[r2SCAN meta-GGA] Pt-Cu-Sn compound Pt₄Cu₃Sn (I4/mmm), (101) face, slab: large: adsorption energy of H by r2SCAN = -0.693 eV
[r2SCAN meta-GGA] C49 titanium disilicide, (131) face, slab: large: adsorption energy of H by r2SCAN = -0.30 eV, adsorption energy of Cl by r2SCAN = -1.52 eV, adsorption energy of H less that of Cl by r2SCAN = 1.22 eV
[r2SCAN meta-GGA] palladium zinc phosphide (Pd₂₀Zn₃P₆) (Fm3̄m), (111) face, slab: large: adsorption energy of H by r2SCAN = -0.36 eV, adsorption energy of S by r2SCAN = -1.593 eV, adsorption energy of H less that of S by r2SCAN = 1.24 eV
[r2SCAN meta-GGA] UFe₂SiC (Cmcm), (112) face: adsorption energy of H by r2SCAN = -0.90 eV, adsorption energy of CO by r2SCAN = -2.42 eV, adsorption energy of H less that of CO by r2SCAN = 1.52 eV
[r2SCAN meta-GGA] Cu₄O(PO₄)₂ (P1̄), (010) face: adsorption energy of H by r2SCAN = -0.28 eV
[r2SCAN meta-GGA] Ag-Ga compound Ag₂Ga (P6̄2m), (112̄1) face: adsorption energy of H by r2SCAN = 0.24 eV, adsorption energy of OOH by r2SCAN = 3.315 eV, adsorption energy of H less that of OOH by r2SCAN = -3.08 eV
[r2SCAN meta-GGA] indium vanadium oxide (InVO₂) (C2/m), (001) face: adsorption energy of H by r2SCAN = 0.15 eV, adsorption energy of OH by r2SCAN = -0.416 eV, adsorption energy of H less that of OH by r2SCAN = 0.57 eV
[r2SCAN meta-GGA] lanthanum manganese silicide (LaMnSi₂) (Cmcm), (150) face: adsorption energy of H by r2SCAN = -0.28 eV, adsorption energy of N by r2SCAN = -0.70 eV, adsorption energy of H less that of N by r2SCAN = 0.42 eV
[r2SCAN meta-GGA] scandium cobalt carbide (Sc₃CoC₄) (Immm), (112) face: adsorption energy of H by r2SCAN = -1.13 eV
[r2SCAN meta-GGA] hcp silver, (0001) face: adsorption energy of H by r2SCAN = 0.17 eV, adsorption energy of OOH by r2SCAN = 3.835 eV, adsorption energy of H less that of OOH by r2SCAN = -3.67 eV
[r2SCAN meta-GGA] Pt3Cu3Al2 (Pmmm), (112) surface: adsorption energy of H by r2SCAN = -0.53 eV, adsorption energy of CO by r2SCAN = -1.39 eV, adsorption energy of H less that of CO by r2SCAN = 0.86 eV
[r2SCAN meta-GGA] neodymium cobalt germanide (NdCo₂Ge₂) (I4/mmm), (001) face: adsorption energy of H by r2SCAN = -0.278 eV, adsorption energy of CO by r2SCAN = -1.47 eV, adsorption energy of H less that of CO by r2SCAN = 1.19 eV
[r2SCAN meta-GGA] Fe7Al12 (P-1), (100) surface: adsorption energy of H by r2SCAN = -0.72 eV, adsorption energy of CH3 by r2SCAN = 0.22 eV, adsorption energy of H less that of CH3 by r2SCAN = -0.94 eV
[r2SCAN meta-GGA] Tm-Pt compound TmPt₇ (Fm3̄m), (111) face: adsorption energy of H by r2SCAN = -0.66 eV, adsorption energy of CO by r2SCAN = -1.942 eV, adsorption energy of H less that of CO by r2SCAN = 1.28 eV
[r2SCAN meta-GGA] CaCu9Ga4 (I4/mcm), (001) surface, slab: large: adsorption energy of H by r2SCAN = -0.195 eV
[r2SCAN meta-GGA] Th4Pd15Tl (P4/mmm), (001) surface: adsorption energy of H by r2SCAN = -0.273 eV, adsorption energy of CO by r2SCAN = -1.26 eV, adsorption energy of H less that of CO by r2SCAN = 0.99 eV
[r2SCAN meta-GGA] zirconium nitride (Zr₅N₆) (C2/m), (021) face: adsorption energy of H by r2SCAN = -0.76 eV
[r2SCAN meta-GGA] L11 NiCu (R-3m), (01-12) surface, slab: large: adsorption energy of H by r2SCAN = -0.66 eV
[r2SCAN meta-GGA] L12 Ag3Au (Pm-3m), (111) surface, slab: large: adsorption energy of H by r2SCAN = 0.168 eV
[r2SCAN meta-GGA] hafnium nitride (Hf₄N₅) (I4/m) (remark: −0.34 eV on another face): adsorption energy of H by r2SCAN = -0.08 eV
[r2SCAN meta-GGA] Hf2MoIn (Fm-3m), (110) surface, slab: large: adsorption energy of H by r2SCAN = -1.24 eV, adsorption energy of N by r2SCAN = -2.72 eV, adsorption energy of H less that of N by r2SCAN = 1.48 eV
[r2SCAN meta-GGA] calcium ruthenium germanide (CaRu₂Ge₂) (I4/mmm), (001) face: adsorption energy of H by r2SCAN = -0.17 eV
[r2SCAN meta-GGA] ZrRh2Au (P4/mmm), (111) surface: adsorption energy of H by r2SCAN = -1.01 eV, adsorption energy of CO by r2SCAN = -2.517 eV, adsorption energy of H less that of CO by r2SCAN = 1.51 eV
[r2SCAN meta-GGA] cadmium molybdenum selenide (CdMo₆Se₈) (R3̄), (101̄1) face: adsorption energy of H by r2SCAN = 0.18 eV, adsorption energy of OH by r2SCAN = 0.117 eV, adsorption energy of H less that of OH by r2SCAN = 0.06 eV
[r2SCAN meta-GGA] stannite Cu₂HgSnSe₄ (I4̄2m), (102) face, slab: large: adsorption energy of H by r2SCAN = -0.262 eV
[r2SCAN meta-GGA] lithium rhodium germanide (LiRhGe) (P4/nmm), (001) face: adsorption energy of H by r2SCAN = -0.03 eV, adsorption energy of CH3 by r2SCAN = 0.53 eV, adsorption energy of H less that of CH3 by r2SCAN = -0.56 eV
[r2SCAN meta-GGA] platinum germanide (Pt₅Ge₂) (C2/c), (100) face: adsorption energy of H by r2SCAN = -0.30 eV, adsorption energy of O by r2SCAN = 1.32 eV, adsorption energy of H less that of O by r2SCAN = -1.62 eV
[r2SCAN meta-GGA] Hg-In compound Hg₇In₅ (C2/m): adsorption energy of H by r2SCAN = 0.55 eV
[r2SCAN meta-GGA] WGeAs (C2/m), (201̄) face: adsorption energy of H by r2SCAN = -0.46 eV
[r2SCAN meta-GGA] Ta-Al compound Ta₁₂Al (R3̄m): adsorption energy of H by r2SCAN = -1.19 eV
[r2SCAN meta-GGA] D011 nickel trialuminide: adsorption energy of H by r2SCAN = -0.29 eV
[r2SCAN meta-GGA] HfBeSi (P63/mmc), (10-12) surface: adsorption energy of H by r2SCAN = -1.30 eV, adsorption energy of N by r2SCAN = -2.51 eV, adsorption energy of H less that of N by r2SCAN = 1.21 eV